DFT results

At the r²SCAN level, cubic Si [Fd-3m, cubic] (relaxed [100] tensile loading at a fixed hydrostatic pressure of −2 GPa, stress and strain measured from equilibrium at that pressure) (remark: on a k-mesh that may miss the band edges) shows a computed band gap at 12.5% tensile strain of 0.15 eV, a computed band gap at 15% tensile strain of 0.04 eV, a computed band gap at 17.5% tensile strain of 0.00 eV, a computed band gap at 20% tensile strain of 0.00 eV, a computed band gap at 22.5% tensile strain of 0.00 eV and a computed band gap at 25% tensile strain of 0.00 eV.